Simulation summary

With DFT-LDA, we obtain for the (0001) surface of MoSn2 [P6222] (9.8 Å film) a mean NN distance of 2.739 angstrom, a film thickness (nucleus to nucleus) of 7.599 angstrom and a separation of the closest pair of atoms of 2.656 angstrom.

With DFT (PBEsol), we obtain for a (100)-oriented slab of yttrium sesquioxide (thickness of about 11 Å, with substitution of the outermost O by Se) a mean NN distance of 2.238 angstrom, a thickness d from the bottommost to the topmost atom of 12.18 angstrom and a shortest interatomic distance between a substituted site and the remainder of the film of 2.785 angstrom.

Calculations on a (100)-oriented rutile-type chromium(IV) oxide surface (t_film = 6.7 Å) with DFT (PBE) yield a mean NN distance of 1.839 angstrom, a film thickness (nucleus to nucleus) of 6.234 angstrom and a separation of the closest pair of atoms of 1.796 angstrom.

Calculations on the (11-20) surface of TaWN2 [P-6m2] (7.2 Å film) with r2SCAN meta-GGA yield a mean NN distance of 2.119 angstrom, a film thickness (nucleus to nucleus) of 5.706 angstrom and a separation of the closest pair of atoms of 2.029 angstrom.

With DFT (PBEsol), we obtain for a (001)-oriented orthorhombic TiNiSi surface (t_film = 3.5 Å) a mean NN distance of 2.317 angstrom, a film thickness (nucleus to nucleus) of 2.115 angstrom and a separation of the closest pair of atoms of 2.201 angstrom.

Calculations on the (11-20) surface of CoAg [P-6m2] (4.1 Å film) with DFT (PBE) yield a mean NN distance of 2.480 angstrom, a film thickness (nucleus to nucleus) of 2.949 angstrom and a separation of the closest pair of atoms of 2.118 angstrom.

With DFT (PBEsol), we obtain for the (10-10) surface of Pb3SeTe2 [P-3m1] (3.9 Å film) a mean NN distance of 2.899 angstrom, a film thickness (nucleus to nucleus) of 2.297 angstrom and a separation of the closest pair of atoms of 2.841 angstrom.

Calculations on a (100)-oriented orthorhombic zinc germanium dinitride surface [#33] (t_film = 13.6 Å) with DFT (PBEsol) yield a mean NN distance of 1.860 angstrom, a film thickness (nucleus to nucleus) of 12.06 angstrom and a separation of the closest pair of atoms of 1.754 angstrom.

Calculations on a sheet of TiGePTe2 [R3m] (3 layers) with PBE+D3(BJ) yield a mean NN distance of 2.652 angstrom, a thickness d from the bottommost to the topmost atom of 26.74 angstrom and a mean layer spacing of 9.941 angstrom.

With PBE+D3(BJ), we obtain for a two-dimensional crystal of zirconium(IV) telluride [#164] (thickness of 2 layers) a mean NN distance of 2.892 angstrom, a thickness d from the bottommost to the topmost atom of 10.26 angstrom and a mean layer spacing of 6.597 angstrom.

With DFT (PBE), we obtain for a (0001)-oriented WSn2 surface [#180] (t_film = 7.5 Å) a mean NN distance of 2.827 angstrom, a film thickness (nucleus to nucleus) of 5.366 angstrom and a separation of the closest pair of atoms of 2.706 angstrom.

Calculations on a (100)-oriented NiZnAl2 surface [#11] (t_film = 6.2 Å) with DFT (PBE) yield a mean NN distance of 2.512 angstrom, a film thickness (nucleus to nucleus) of 4.965 angstrom and a separation of the closest pair of atoms of 2.446 angstrom.